Computed values

C7H9BrCuN(111) surface in No. 15, outermost layer H (out of CH2), subsurface a half-occupied layer of H, HBr (out of H2Br), a half-occupied layer of C2H2, H (out of H2Br), a half-occupied layer of H, CH, 2 H, CH (out of CH2), C, 2 C, CuC, 3 H, C, N and CuCH2Br by r²SCAN+rVV10 → direction-averaged surface stress (tensile positive) 0.1 N/m
Ca3Ga2P4 in No. 15, Cr_Ga defect by r²SCAN with HSE06 band edges → unpaired-electron count n_unp at a net charge of +1 2, unpaired-electron count n_unp at a net charge of 0 3, unpaired-electron count n_unp at a net charge of -1 4, unpaired-electron count n_unp at a net charge of -2 5
inverse spinel Mg2SnO4 in Imma, O vacancy, site 8h at 0 0.02 0.24 by r²SCAN with HSE06 band edges (remark: further charges may be stable) → E_ZPL (hole capture, initial charge +1) 2.45 eV, structural relaxation energy after a defect of charge +1 captures a hole 1.33 eV, mean phonon energy ħω for hole capture at q = +1 48 meV, lower bound on the electron–phonon coupling strength (Huang–Rhys S) for hole capture at defect charge +1 27.6, classical activation barrier to radiationless hole capture at a centre of charge +1 0.24 eV, vertical emission energy for radiative hole capture by the +1 state 1.12 eV
trirutile F6Fe2Li(110) surface in No. 102, outermost layer 3 F, subsurface Li2Fe4F6 by r²SCAN+U → energy of the lowest unoccupied surface state below the CBM 0.17 eV, direction-averaged surface stress (tensile positive) 1.1 N/m
ErMn2(0001) surface in No. 194, outermost layer a half-occupied layer of Mn, subsurface Er by r2SCAN → Δz of surface Mn (positive away from the slab center) -0.20 Å
bixbyite scandium sesquioxide, Zr_Sc-F_O by r2SCAN → binding energy E_b ((F_O–Zr_Sc)[+2] formed from F_O[+1] + Zr_Sc[+1], energy released on pairing) -0.48 eV, binding energy E_b ((F_O–Zr_Sc)[+1] formed from F_O[+1] + Zr_Sc[0], energy released on pairing) 0.00 eV, binding energy E_b ((F_O–Zr_Sc)[0] formed from F_O[+1] + Zr_Sc[-1], energy released on pairing) 0.38 eV, binding energy E_b ((F_O–Zr_Sc)[-1] formed from F_O[0] + Zr_Sc[-1], energy released on pairing) 0.20 eV, binding energy E_b ((F_O–Zr_Sc)[-2] formed from F_O[-1] + Zr_Sc[-1], energy released on pairing) 0.04 eV
Pt3Rb2S4 in No. 69, Pt_i defect, in the growth that favours it most by r²SCAN+rVV10 with HSE06 band edges → charge-state +2 formation energy (E_F at the VB maximum) 1.00 eV, charge-state +1 formation energy (E_F at the VB maximum) 1.20 eV, charge-state 0 formation energy (E_F at the VB maximum) 1.81 eV, charge-state -2 formation energy (E_F at the VB maximum) 6.84 eV
zinc-blende boron monoarsenide, interstitial Hf (Hf_i) diffusion, neutral by r2SCAN (remark: this method missed its lab check) → 3D migration barrier 2.35 eV
SSb4Y5(100) surface in No. 87, outermost layer a half-occupied layer of YS, subsurface YSb by r²SCAN+rVV10 → Δz of surface Y (positive away from the slab center) -0.26 Å, Δz of surface S (positive away from the slab center) -0.17 Å
GaK6Na3Sb4 in No. 194, Eu_Na defect by r²SCAN+rVV10 with HSE06 band edges → unpaired-electron count n_unp at a net charge of +1 7, unpaired-electron count n_unp at a net charge of 0 8
LiSrN in P42/mmc, (101) surface, ending in half a plane of Li over Sr by r2SCAN → γ_surf 0.80 J m-2
double perovskite GeLa2MgO6, Ni_Mg defect by HSE06 → ε(+2/+1) − E_v 0.93 eV, E_c − ε(+2/+1) 5.07 eV, ε(+1/0) − E_v 0.95 eV, E_c − ε(+1/0) 5.04 eV, ε(0/-1) − E_v 5.18 eV, E_c − ε(0/-1) 0.81 eV
Nb5P4Pd4(110) surface in No. 87, outermost layer Pd, subsurface NbP by r2SCAN → Δz of surface Pd (positive away from the slab center) -0.14 Å
AlCuSe4Zn2 in No. 121 by r2SCAN → shortest Al–Se distance 2.40 Å, shortest Cu–Se distance 2.42 Å, shortest Zn–Se distance 2.45 Å
Hf3O8Zr(102) surface in No. 2, outermost layer 4 O, subsurface 2 O, from the bulk band edges by r2SCAN → ionization potential (IP) 6.26 eV
AlInN2 in No. 33, Al_i defect, in equilibrium with the phases into which the crystal would decompose by r²SCAN with HSE06 band edges (remark: further charges may be stable) → charge-state +3 formation energy (E_F at the VB maximum) 0.23 eV, charge-state +2 formation energy (E_F at the VB maximum) 2.57 eV, charge-state +1 formation energy (E_F at the VB maximum) 5.20 eV, charge-state 0 formation energy (E_F at the VB maximum) 7.95 eV